DFT results

Crystal, Space group, System, Functional, Remark, Result
PtAg₆, "R-3m, #166", at p = 10 GPa, LDA, -, average DOS within approximately ±0.2 eV of the Fermi level 0.265 states/eV per atom
La₃Ru₂Ge₃, "C2/m, #12", under biaxial strain of -1% in the (010) plane, PBEsol, -, average DOS within approximately ±0.2 eV of the Fermi level 0.537 states/eV per atom; energy relative to the unstrained structure 2.073 meV per atom; direction-averaged in-plane stress σ_ip (positive for tension) -1.487 GPa
Au₃Sn, "Fm-3m, #225", -, OFR2, -, average DOS within approximately ±0.2 eV of the Fermi level 0.197 states/eV per atom; mean magnitude of the group velocity on the Fermi surface 11.68 10⁵ m/s
Ni2AgCuSn4, P-3m1, -, r2SCAN, -, average DOS within approximately ±0.2 eV of the Fermi level 0.390 states/eV per atom; G_H 39.25 GPa; VRH-averaged elastic modulus E 103.9 GPa; C11 140.8 GPa; C12 84.97 GPa; C13 70.20 GPa
ZnZrPd2, P63/mmc, -, vdW-DF-cx, -, average DOS within approximately ±0.2 eV of the Fermi level 0.539 states/eV per atom
TiSnS₂Se₂, "Cm, #8", -, r2SCAN+rVV10, -, average DOS within approximately ±0.2 eV of the Fermi level 0.197 states/eV per atom
CoNiP, "P4/nmm, #129", "+3% equibiaxial strain in (100), other strain components zero", LDA, "doubtful: the average over energy may be far from the value at the Fermi level itself, and can even change the other way", average DOS within approximately ±0.2 eV of the Fermi level 0.255 states/eV per atom
RuNi₃Al₄, "P4/mmm, #123", -, AM05, -, average DOS within approximately ±0.2 eV of the Fermi level 0.372 states/eV per atom
D022 tantalum trialuminide, "I4/mmm, #139", -, HSE06, -, average DOS within approximately ±0.2 eV of the Fermi level 0.085 states/eV per atom
Sc4Zr2Al2SiC, I4/mmm, -3.6% uniaxial strain along [100], LDA, -, average DOS within approximately ±0.2 eV of the Fermi level 0.487 states/eV per atom
ZrTi₃Si₂, "Fmm2, #42", -, PBEsol, "doubtful: the average over energy may be far from the value at the Fermi level itself, and can even change the other way", average DOS within approximately ±0.2 eV of the Fermi level 0.585 states/eV per atom
Cs₂NaZnF₆, "Fm-3m, #225", under biaxial strain of +1% in the (111) plane, r2SCAN+SOC, "doubtful: the average over energy may be far from the value at the Fermi level itself, and can even change the other way", average DOS within approximately ±0.2 eV of the Fermi level 0.921 states/eV per atom
Ni₇Co, "R-3m, #166", at the lattice parameters of Fe₇Co, PBEsol, -, average DOS within approximately ±0.2 eV of the Fermi level 1.586 states/eV per atom; spin polarisation in the vicinity of the Fermi level -71.68 %; largest single-site spin moment (m_max) 1.928 Bohr magnetons
Ge₃SSe₃Te₂, "P3m1, #156", under biaxial strain of -2.4% in the (0001) plane, rev-vdW-DF2, -, average DOS within approximately ±0.2 eV of the Fermi level 0.447 states/eV per atom; direction-averaged in-plane stress σ_ip (positive for tension) -3.051 GPa
La2NiCuSi4, Amm2, -2.4% biaxial strain in the (001) plane, PBEsol, -, average DOS within approximately ±0.2 eV of the Fermi level 0.293 states/eV per atom; energy relative to the unstrained structure 11.97 meV per atom; direction-averaged in-plane stress σ_ip (positive for tension) -4.536 GPa
GaCdBi₂, "Fm-3m, #225", -, LDA (VWN), doubtful, average DOS within approximately ±0.2 eV of the Fermi level 0.483 states/eV per atom; mean magnitude of the group velocity on the Fermi surface 9.666 10⁵ m/s
Ag₅Li₃, "P4/mmm, #123", "+1% equibiaxial strain in (110), other strain components zero", optB88-vdW, -, average DOS within approximately ±0.2 eV of the Fermi level 0.357 states/eV per atom
Rh₂SiAs, "Pmc2₁, #26", -, HSE06, -, average DOS within approximately ±0.2 eV of the Fermi level 0.117 states/eV per atom
Co₃PtCu₄, "P2/m, #10", under biaxial strain of -0.8% in the (001) plane, PBEsol, -, average DOS within approximately ±0.2 eV of the Fermi level 0.970 states/eV per atom; spin polarisation in the vicinity of the Fermi level -63.11 %; largest single-site spin moment (m_max) 1.712 Bohr magnetons; energy relative to the unstrained structure 0.964 meV per atom; direction-averaged in-plane stress σ_ip (positive for tension) -1.572 GPa
CaYAu₂Ga₄, "Amm2, #38", -, PBEsol, -, average DOS within approximately ±0.2 eV of the Fermi level 0.236 states/eV per atom
Ni5Pd, P4/mmm, no spin, WC, -, average DOS within approximately ±0.2 eV of the Fermi level 2.716 states/eV per atom
rock salt mercuric oxide, "Fm-3m, #225", starting from the halite prototype, HSE06, -, average DOS within approximately ±0.2 eV of the Fermi level 0.273 states/eV per atom; mean magnitude of the group velocity on the Fermi surface 3.115 10⁵ m/s
Ti2Cr2N3, I4/mmm, +6.75% shear strain between [110] and [001], LDA, -, average DOS within approximately ±0.2 eV of the Fermi level 0.615 states/eV per atom
Sr₃C, "Cmme, #67", at p = 0.5 GPa, r2SCAN+D3(BJ)+SOC, -, average DOS within approximately ±0.2 eV of the Fermi level 0.999 states/eV per atom